First-principles data

intermetallic La5ZnIn4 (P4/mmm, No. 123)
functional: DFT (r2SCAN)
plasma frequency: 3.05 eV
root-mean-square Fermi velocity: 4.31 ×10⁵ m/s
resistivity–mean free path product (ρλ): 29.6 ×10⁻¹⁶ Ω m²
smallest principal plasma frequency: 2.85 eV
maximum Drude plasma frequency: 3.15 eV
best-axis ρλ: 27.8 ×10⁻¹⁶ Ω m²

intermetallic Sc4PdInGa2 (R-3m, No. 166)
functional: DFT (r2SCAN)
plasma frequency: 3.51 eV
root-mean-square Fermi velocity: 4.38 ×10⁵ m/s
resistivity–mean free path product (ρλ): 18.4 ×10⁻¹⁶ Ω m²
smallest principal plasma frequency: 3.49 eV
maximum Drude plasma frequency: 3.52 eV
best-axis ρλ: 18.1 ×10⁻¹⁶ Ω m²

intermetallic SrNi2Cu (R3m, No. 160)
functional: DFT (r2SCAN)
plasma frequency: 4.63 eV
root-mean-square Fermi velocity: 5.40 ×10⁵ m/s
resistivity–mean free path product (ρλ): 13.5 ×10⁻¹⁶ Ω m²
smallest principal plasma frequency: 2.94 eV
maximum Drude plasma frequency: 5.27 eV
best-axis ρλ: 10.4 ×10⁻¹⁶ Ω m²

intermetallic LaCuIn2 (I4/mmm, No. 139)
functional: DFT (r2SCAN)
plasma frequency: 4.44 eV
root-mean-square Fermi velocity: 6.33 ×10⁵ m/s
resistivity–mean free path product (ρλ): 17.4 ×10⁻¹⁶ Ω m²
smallest principal plasma frequency: 3.49 eV
maximum Drude plasma frequency: 4.85 eV
best-axis ρλ: 14.9 ×10⁻¹⁶ Ω m²